CaNbO3 (space group Pm-3m), on the lattice of CaVO3 / PBEsol+SOC / computed Eg 0.00 eV